First-principles data

Ag₃VSe₄ (silver vanadium selenide) in P4̄3m / HSE / calculated least direct gap: 1.80 eV
ZnBeSi2N4 in Pc / HSE / calculated least direct gap: 6.09 eV / density: 4.15 g/cm³
Li3Sr2NbP4 in P-3m1 / r²SCAN / calculated least direct gap: 0.89 eV
GeNS in Pbcn / HSE / calculated least direct gap: 3.41 eV
BeMgO₄Si in Pnma / r²SCAN / calculated least direct gap: 6.60 eV
SmIn₂Ga₃O₉ (samarium indium gallium oxide) in P6₃cm / HSE (remark: 4f levels left out) / calculated least direct gap: 3.63 eV / calculated band gap with spin-orbit coupling: 3.60 eV
ScBO3 in R32 / HSE / calculated least direct gap: 6.46 eV
half-Heusler ScPtSb in F-43m / HSE / calculated least direct gap: 1.37 eV / calculated band gap with spin-orbit coupling: 0.79 eV / density: 9.44 g/cm³ / energy above competing phases: -299 meV/atom